1. BeHgS2 (R3m): LDA reciprocal of the direction-averaged inverse hole effective mass 0.295 m0
2. tetragonal CaRuBN (P4/nmm, #129): PET-OMAD-S (machine-learned potential) GH 81.41 GPa, E_VRH 208.1 GPa, elastic constant C11 278.6 GPa, elastic constant C12 125.7 GPa, elastic constant C13 66.87 GPa, elastic constant C33 330.5 GPa
3. orthorhombic Pd2O3 (Cmmm, #65), neutral native palladium interstitial (Pd_{i}), 30 atoms per supercell: r2SCAN (remark: doubtful: the cells may differ in a second way, such as a distortion that only some of them made, so their differences needn't come from the stated change) DOS within ~0.4 eV of EF 0.352 states/eV per atom
4. CoPtZn2 (Fm-3m), (110) surface, 6.2 Å film: PBEsol DOS within ~0.2 eV of EF 1.087 states/eV per atom, maximum local spin moment 1.252 Bohr magnetons